At the LDA level, D019 Co3W (space group P6_3/mmc, hexagonal) (-2% biaxial strain in the (0001) plane) shows a calculated band gap of 0.00 eV.
At the evGW0@r2SCAN level, Br6CaMn (space group C2, monoclinic) shows a calculated band gap of 2.54 eV.